First-principles data

DFT-r2SCAN run on Ce2Ba2O5 in #55 (remark: the magnetic order is undecided) finished: largest atomic moment = 0.69 μB, magnetisation = 0.00 T
DFT-r2SCAN run on HfEuN2 in #166 finished: largest atomic moment = 6.49 μB, magnetisation = 0.00 T, size of the spin polarisation at Fermi level = 0.00 %, lead of parallel spins over the best other order = -20 meV per magnetic atom
r2SCAN+rVV10 run on A15 SnNb3 in #223 (remark: the magnetic order is undecided) finished: largest atomic moment = 0.10 μB, magnetisation = 0.08 T, size of the spin polarisation at Fermi level = 18 %, lead of parallel spins over the best other order = 2 meV per magnetic atom
r2SCAN+rVV10 run on AlMnCl6 in #1 finished: largest atomic moment = 3.62 μB, magnetisation = 0.00 T, lead of parallel spins over the best other order = -1 meV per magnetic atom
r2SCAN+rVV10 run on Ba5Zn2 in C2/c finished: largest atomic moment = 0.21 μB, magnetisation = 0.00 T, size of the spin polarisation at Fermi level = 0.00 %, lead of parallel spins over the best other order = -5 meV per magnetic atom
DFT-r2SCAN run on IrLaO4 in #14 finished: largest atomic moment = 0.49 μB, magnetisation = 0.00 T, lead of parallel spins over the best other order = -46 meV per magnetic atom
DFT-r2SCAN run on Ru3Ba2O10 in #12 finished: largest atomic moment = 1.44 μB, magnetisation = 0.00 T, lead of parallel spins over the best other order = -90 meV per magnetic atom
DFT-r2SCAN run on Fe2USi2 in #139 finished: largest atomic moment = 2.53 μB, magnetisation = 0.32 T, size of the spin polarisation at Fermi level = 21 %, lead of parallel spins over the best other order = -5 meV per magnetic atom